Sr4SbTe2Cl (I4/mmm), (100) surface, 13.0 Å film by HSE06 → theoretical min. direct gap 1.842 eV
In<sub>2</sub>Te<sub>3</sub> (indium telluride) (R-3c, No. 167), (0001) surface, d<sub>slab</sub> = 6.7 Å by PBEsol → theoretical bandgap energy 0.2 eV [expt.: bulk In2Te3 (β, F-43m): band gap = 1.02 eV (300 K, indirect, optical)]
CrSi (chromium silicide) (P4/nmm, No. 129), neutral chromium antisite on the silicon site, 32-atom host supercell by r²SCAN → electronic DOS in a window of about ±0.4 eV centered on the Fermi energy 0.501 states/eV per atom, spin polarisation near the Fermi level 7.78 %, total spin magnetic moment of the cell 2.169 μ_B, largest single-site spin moment (m<sub>max</sub>) 2.375 μ_B
D019 WCo3 (P63/mmc), Sn substituting for W, 1 in 6 by PBEsol → a 5.063 Å, c-axis length 4.066 Å, average bond length at the dopant site (12 nearest neighbors) 2.575 Å, relative variation of the volume per atom 1.224 %
L12 Rh<sub>3</sub>Ta, palladium substituting for rhodium, on 1 of 24 sublattice sites by r²SCAN → electronic DOS in a window of about ±0.4 eV centered on the Fermi energy 0.567 states/eV per atom
UBi<sub>2</sub>O<sub>6</sub> (uranium bismuth oxide) (P-3m1, No. 164), (11-20) surface, d<sub>slab</sub> = 7.8 Å by r²SCAN → γ<sub>surf</sub> 0.6 J m-2
intermetallic RuPt<sub>2</sub>CuAl<sub>2</sub> (P-4m2, No. 115) by r²SCAN → a 4.070 Å, c-axis length 6.013 Å
intermetallic TaWCo<sub>4</sub> (10-10) surface (P-3m1, No. 164), d<sub>slab</sub> = 4.0 Å by PBEsol → net magnetic moment μ 0.4 μB per atom
intermetallic TaRhCu<sub>2</sub> (I-4m2, No. 119) by HSE06 → electronic DOS in a window of about ±0.4 eV centered on the Fermi energy 0.461 states/eV per atom
Sr<sub>4</sub>S<sub>3</sub> (strontium sulfide) (R-3m, No. 166), (10-11) surface, d<sub>slab</sub> = 7.3 Å by PBEsol → E<sub>vac</sub> − E<sub>F</sub> 3.3 eV
cubic YbCsBr<sub>3</sub>, iodine substituting for bromine, on 1 of 24 sublattice sites by HSE06 (remark: doubtful) → theoretical width of the largest electronic gap close to E<sub>F</sub> 2.925 eV, theoretical E<sub>LUMO</sub> − E<sub>HOMO</sub> 2.925 eV
ZrTi<sub>2</sub>SnS<sub>8</sub> (zirconium titanium tin sulfide) (P3m1, No. 156), neutral tin antisite on the sulfur site (site 1 of 8), supercell size: 36 atoms, reference: pure elements by r²SCAN+D3(BJ) → E<sub>f</sub> 1.7 eV
BaFe<sub>2</sub>Se<sub>4</sub> (barium iron selenide) (I4/m, No. 87), (100) surface, d<sub>slab</sub> = 7.7 Å by r²SCAN → electronic DOS in a window of about ±0.2 eV centered on the Fermi energy 0.418 states/eV per atom, spin polarisation near the Fermi level 76.18 %, largest single-site spin moment (m<sub>max</sub>) 2.769 μ_B
orthorhombic CuSrO<sub>2</sub>, platinum substituting for copper, on 1 of 8 sublattice sites by r²SCAN → electronic DOS in a window of about ±0.4 eV centered on the Fermi energy 0.181 states/eV per atom
La<sub>2</sub>NiAu<sub>3</sub>Ge<sub>4</sub> (lanthanum nickel gold germanide) (P-4m2, No. 115) by HSE12s → electronic DOS in a window of about ±0.4 eV centered on the Fermi energy 0.362 states/eV per atom
ZrHf<sub>2</sub>S<sub>2</sub>Se<sub>4</sub> (C2/m, No. 12), nanosheet, 1-layer-thick film by r²SCAN+D3(BJ) → cleavage energy 0.3 J m-2